Simulation summary

MgZn3S3Se [Amm2], -3% biaxial strain in the (001) plane, other dimensions held / PBEsol0 / calculated smallest direct gap: 3.913 eV
hexagonal RbAcTe2 [No. 194] / r2SCAN+D4+SOC / calculated smallest direct gap: 2.309 eV
ZnPb2Se3 [P-3m1] / hybrid DFT (HSE06) / calculated smallest direct gap: 0.698 eV / elastic constant C11: 66.11 GPa / elastic constant C12: 62.11 GPa / elastic constant C13: 44.05 GPa / elastic constant C33: 91.84 GPa / elastic constant C44: 20.00 GPa
WO3 [P-421m], -0.75% biaxial strain in the (001) plane / hybrid DFT (HSE06) / calculated smallest direct gap: 2.338 eV; vs observed: unstrained WO3 (P21/c): smallest direct gap = 3.5 eV (direct optical gap, photoelectrochemical)